r2SCAN molecular dynamics gives one impact of a neutral 25 eV Ar atom on bare MgO(100) (incident along the normal, aimed at a point 0.1 Å from the highest Mg atom, on a line that passes 0.10 Å from Mg at the top and 0.09 Å from O 2.1 Å below the top, slab at 0 K, depths below the host's highest atom, negative above it) (remark: the total energy wasn't well conserved; one trajectory, not a mean) a kinetic energy of the projectile (at 61.1 fs) of 0.61 eV, a kinetic energy of the projectile (at 83.2 fs) of 2.70 eV, a kinetic energy of the projectile (at 100.2 fs) of 3.60 eV, a kinetic energy of the projectile (at 115.2 fs) of 3.74 eV, a kinetic energy of the projectile (at 130.1 fs) of 3.72 eV and a kinetic energy of the projectile (at 145.1 fs) of 3.69 eV.
r2SCAN molecular dynamics predicts that one impact of a neutral 50 eV Ar atom on (0001) face of α-quartz SiO2 bearing 9.7 geminal Si–OH per nm², after 2.8 HF per nm² were added (incident along the normal, on a line that passes 1.49 Å from H 2.4 Å above the top and 1.65 Å from O 1.6 Å above the top, slab at 0 K, at the moment of the greatest force on the projectile) (remark: the total energy wasn't well conserved; one trajectory, not a mean) has a kinetic energy of the projectile of 18.57 eV.